Crystal, Symmetry, Method, Result
Li4RhZrO6 (lithium rhodium zirconium oxide), "C2, monoclinic", r2SCAN shifted to the HSE06 gap, n∞ 2.29; high-frequency dielectric constant 5.23; refractive index at 589 nm 2.23; Δn (long-wavelength limit) 0.288; birefringence at 589 nm 1.059; direct-transition absorption onset at α = 1 × 10⁴ cm⁻¹ 1.80 eV
As2 O7 Tl4, "P-3m1, trigonal", r2SCAN shifted to the HSE06 gap, n∞ 2.13; high-frequency dielectric constant 4.52; refractive index at 589 nm 2.21; Δn (long-wavelength limit) 0.010; birefringence at 589 nm 0.011; Abbe no. 18
F19 O5 V6, "P1, triclinic", r2SCAN+U+rVV10 shifted to the HSE06 gap, n∞ 1.84; high-frequency dielectric constant 3.40; refractive index at 589 nm 1.89; Δn (long-wavelength limit) 0.081; birefringence at 589 nm 0.090; Abbe no. 27
O12 Sb4 Sn1, "I4/mmm, tetragonal", r2SCAN shifted to the HSE06 gap, n∞ 1.96; high-frequency dielectric constant 3.86; refractive index at 589 nm 2.03; Δn (long-wavelength limit) 0.039; birefringence at 589 nm 0.035; direct-transition absorption onset at α = 1 × 10⁴ cm⁻¹ 3.02 eV
Br1 H1 I1 Tl1, "R3m, rhombohedral", r2SCAN+rVV10 shifted to the HSE06 gap, n∞ 1.91; high-frequency dielectric constant 3.67; refractive index at 589 nm 1.99; Δn (long-wavelength limit) 0.211; birefringence at 589 nm 0.238; Abbe no. 16
Dy2NiMnO6 (dysprosium nickel manganese oxide), "P2_1/c, monoclinic", r2SCAN+U shifted to the HSE06 gap, n∞ 2.29; high-frequency dielectric constant 5.24; refractive index at 589 nm 2.41; Δn (long-wavelength limit) 0.048; birefringence at 589 nm 0.060; Abbe no. 12
Cs2Ag3Br5, C2/m, r2SCAN+rVV10 shifted to the HSE06 gap, n∞ 1.91; high-frequency dielectric constant 3.64; refractive index at 589 nm 1.96; Δn (long-wavelength limit) 0.020; birefringence at 589 nm 0.023; Abbe no. 23
C14H10BrMnN2O3S, "P-1, triclinic", r2SCAN+rVV10 shifted to the HSE06 gap, n∞ 1.92; high-frequency dielectric constant 3.70; refractive index at 589 nm 2.01; Δn (long-wavelength limit) 0.331; birefringence at 589 nm 0.408; Abbe no. 12
Ag3Bi3TiS8 (silver bismuth titanium sulfide), "R-3m, rhombohedral", r2SCAN shifted to the HSE06 gap, n∞ 3.68; high-frequency dielectric constant 13.5; refractive index at 589 nm 3.64; Δn (long-wavelength limit) 0.637; birefringence at 589 nm 0.309; direct-transition absorption onset at α = 1 × 10⁴ cm⁻¹ 1.31 eV
C10H11MnO3, P21/m, r2SCAN+rVV10 shifted to the HSE06 gap, n∞ 1.82; high-frequency dielectric constant 3.31; refractive index at 589 nm 1.86; Δn (long-wavelength limit) 0.031; birefringence at 589 nm 0.046; Abbe no. 26
B6 Cd1 H12 N4 O10, "Fdd2, orthorhombic", r2SCAN+rVV10 shifted to the HSE06 gap, n∞ 1.63; high-frequency dielectric constant 2.67; refractive index at 589 nm 1.64; Δn (long-wavelength limit) 0.029; birefringence at 589 nm 0.030; Abbe no. 79
Ag4 I2 O4 Se1, "Pna2_1, orthorhombic", r2SCAN shifted to the HSE06 gap, n∞ 2.19; high-frequency dielectric constant 4.78; refractive index at 589 nm 2.30; Δn (long-wavelength limit) 0.043; birefringence at 589 nm 0.053; direct-transition absorption onset at α = 1 × 10⁴ cm⁻¹ 2.84 eV